{"compound": "gaseous Si3Cl8", "system": "name: octachlorotrisilane", "method": "ωB97X-D3(BJ)", "Hirshfeld charge per Cl atom [e]": -0.08, "lowest Si Hirshfeld atomic charge [e]": 0.15, "maximum Hirshfeld partial charge among the Si atoms [e]": 0.25}